Simulation summary

Compound  Symmetry  Functional  Log moment slope with log volume  Hydrostatic bulk modulus [GPa]
CrPt$_4$CuGa$_2$  P4/mmm  r²SCAN  0.46  204
La$_2$MgAg  P4/mmm  r²SCAN  -1.09  41.9